Computed values

With r2SCAN+rVV10//rev-vdW-DF2, we obtain for the reaction Rh(acac)(cod)* → Rh(acac)* + cod* on Rh(111) precovered with 3.8 NH per nm² (1.57 nm² cell, acac: acetylacetonate, cod: 1,5-cyclooctadiene) (remark: the same calculation in rev-vdW-DF2 missed its lab check on clean surfaces' barriers; the clean surface's value is doubtful; DFT didn't follow the whole path; the slab's lower magnetic state isn't used) a difference in gas-referenced transition-state energy between the covered and clean surfaces (covered − clean) of 1.58 eV.

With optB88-vdW//rev-vdW-DF2, we obtain for the reaction Mo((CH3)3CN)2(N(CH3)2)2* → Mo(CH3C(CH2)(CH3)N)((CH3)3CN)(N(CH3)2)2* + H* on Mo(110) precovered with 14.3 Zn per nm² (1.75 nm² cell) (remark: the same calculation in rev-vdW-DF2 missed its lab check on clean surfaces' barriers; it binds differently on the clean surface) a difference in gas-referenced transition-state energy between the covered and clean surfaces (covered − clean) of 4.32 eV.

With optB88-vdW//rev-vdW-DF2, we obtain for the reaction Ru(dmbd)(CO)3* → Ru(CH3C(CH)C(CH2)CH3)(CO)3* + H* on Ru(0001) precovered with 7.5 O per nm² (1.59 nm² cell, dmbd: 2,3-dimethylbutadiene) (remark: the same calculation in rev-vdW-DF2 missed its lab check on clean surfaces' barriers; it binds differently on the clean surface) a difference in gas-referenced transition-state energy between the covered and clean surfaces (covered − clean) of 1.96 eV.